Task: estimate the DD-r²SCANH result for HfOSe [P4/nmm, #129] (under biaxial strain of -1.5% in the (110) plane).
Answer: theoretical electronic band gap 1.61 eV

Task: estimate the PET-OMat-S (machine-learned potential) result for AgMnAuAsTe4 [I-4, #82].
Answer: Voigt–Reuss–Hill shear modulus 7.01 GPa, VRH Young's modulus 19.88 GPa, single-crystal elastic constant C11 50.16 GPa, single-crystal elastic constant C12 35.80 GPa, single-crystal elastic constant C13 35.79 GPa and single-crystal elastic constant C33 49.01 GPa

Q: What does r²SCAN+rVV10 give for tungsten tetrabromide oxide (WOBr4) [I4, #79] (under biaxial strain of -0.75% in the (001) plane) (remark: doubtful)?
A: The harmonic average of the effective mass of holes over crystal directions is 0.794 m0.

Q: What does vdW-DF2 give for Cs3K2AuAs2 [R-3m, #166]?
A: The theoretical electronic band gap is 0.71 eV.

Task: estimate the DFT-PBEsol result for potassium trifluorocobaltate(II) (KCoF3) [P4/mmm, #123].
Answer: magnetization M 0.00 μ_B/atom

Task: estimate the optPBE-vdW result for TiSb3P [Pm, #6] (uniaxially strained by +1% along [010]).
Answer: theoretical electronic band gap 0.00 eV

Q: What does GLLB-SC give for ZnTe [P6422]?
A: The electron effective mass m* is 0.06 m0.
Experimentally, ZnTe (F-43m) has an electron mass of 0.12 m_e (average weighted mass).

Q: What does MACE-MPA-0 (machine-learned potential) give for Hg3Zn5S6Se2 [P3m1] (+0.8% biaxial strain in the (0001) plane)?
A: The strain energy per atom is 0.839 meV per atom and the average in-plane stress (tensile positive) is 0.712 GPa.

Q: What does MACE-MPA-0 (machine-learned potential) give for HfTaFe4 [P-3m1, #164]?
A: The ΔH_f is -0.26 eV atom⁻¹.

Q: What does WC give for Ba3ZnN2O [P4/mmm, #123]?
A: The theoretical smallest valence-to-conduction band gap at the same k-point is 0.400 eV.

Task: estimate the DFT-PBEsol result for Pb2Cd4SSe5 [P3m1].
Answer: electron effective mass m* 0.19 m0

Task: estimate the DFT-PBEsol result for KCdBiBr6 [P312, #149] (remark: without LO-TO splitting).
Answer: maximum zone-center phonon frequency (no LO-TO splitting) 159 1/cm

Q: What does DFT-PBEsol give for Ga2RuIr [Fm-3m, #225]?
A: The incompressibility is 240 GPa.

Q: What does DFT-HSE06 give for Hg2PbSiAs4 [I-42m]?
A: The near-Fermi-level density of states (DOS, window half-width ≈ 0.2 eV) is 0.096 states/eV per atom.

Task: estimate the DFT-HSE06 result for Y2MnPt3Si4 [P-4m2].
Answer: incompressibility 166 GPa

Q: What does DFT-r2SCAN give for Ba2AgPd3Al4 [P-4m2, #115]?
A: The near-Fermi-level density of states (DOS, window half-width ≈ 0.2 eV) is 0.585 states/eV per atom.